We ran the Bethe-Salpeter equation (on r²SCAN's bands, from HSE06's gap) on cristobalite-type BPO4 (space group I-4) (gap: HSE06) and found that its photon energy of the first bright exciton (counted from HSE06's gap) is 9.04 eV.
When vacancy-ordered double perovskite cesium hexabromoplatinate (space group Fm-3m) (gap: HSE06) is calculated with the Bethe-Salpeter equation (on r²SCAN's bands, from HSE06's gap), the photon energy of the first bright exciton (counted from HSE06's gap) is 2.11 eV.
When potassium lanthanum sulfide (KLaS2) (space group R-3m) (gap: HSE06) is calculated with the Bethe-Salpeter equation (on r²SCAN's bands, from HSE06's gap), the photon energy of the first bright exciton (counted from HSE06's gap) is 3.24 eV.
When aluminum orthoborate (AlBO3) (space group C2/c) (gap: HSE06) is calculated with the Bethe-Salpeter equation (on r²SCAN's bands, from HSE06's gap), the photon energy of the first bright exciton (counted from HSE06's gap) is 8.17 eV.